{"formula": "orthorhombic Cd2PbSTe2", "sg": "Imm2", "case": "+1.5% biaxial strain in the (001) plane, other dimensions held", "xc": "r2SCAN", "energy relative to the unstrained structure [meV per atom]": 3.538, "average in-plane normal stress (+ tensile, − compressive) [GPa]": 1.177}
{"formula": "PtCu2", "sg": "P-3m1", "xc": "RPA@PBEsol", "remark": "doubtful: it includes the strain energy of another functional's geometry", "formation energy [eV atom⁻¹]": -0.08}
{"formula": "Ba2MgSb2", "sg": "P-3m1", "xc": "PET-OMat-S (machine-learned potential)", "formation energy [eV atom⁻¹]": -0.64}
{"formula": "monoclinic LuAlLa2O6", "sg": "Pm", "case": "-1% uniaxial strain along [001]", "xc": "r2SCAN", "calculated bandgap energy [eV]": 3.75}
{"formula": "tetragonal CoFe6Si", "sg": "P4/mmm", "case": "+1.5% biaxial strain in the (110) plane, other dimensions held", "xc": "PBEsol", "remark": "doubtful", "energy relative to the unstrained structure [meV per atom]": 6.545}
{"formula": "monoclinic TiZrMoSe6", "sg": "Cm", "xc": "r2SCAN+rVV10", "density [g/cm^3]": 5.856, "nearest-neighbor distance averaged over all atoms [Å]": 2.569, "unit-cell edge length a [Å]": 18.45, "length of lattice vector b [Å]": 3.537, "c-axis lattice parameter [Å]": 6.161, "β (conventional cell) [degrees]": 90.07}
{"formula": "trigonal CdCa2O3", "sg": "P-3m1", "xc": "G0W0+BSE", "BSE refractive index at 589 nm": 2.086}
{"formula": "orthorhombic Zn2ZrHf5O2", "sg": "Amm2", "xc": "optB86b-vdW", "D(E) averaged from about 0.2 eV below to about 0.2 eV above E_F [states/eV per atom]": 0.646}
{"formula": "monoclinic Mo3Ta4", "sg": "C2/m", "case": "+1% biaxial strain in the (001) plane", "xc": "MACE-MPA-0 (machine-learned potential)", "energy relative to the unstrained structure [meV per atom]": 4.018, "average in-plane normal stress (+ tensile, − compressive) [GPa]": 3.699}
{"formula": "CoBiO3", "sg": "Pm-3m", "xc": "r2SCAN", "magnetic moment [μB per atom]": 0.00}
{"formula": "tetragonal Ni6Fe6CoMn3", "sg": "I4mm", "case": "-1.5% uniaxial strain along [001]", "xc": "HSE06", "magnetic moment [μB per atom]": 2.21}
{"formula": "monoclinic C6H7NO3", "sg": "P21/m", "case": "at 1.5 GPa", "xc": "rVV10", "average electron effective mass [m₀]": 2.83}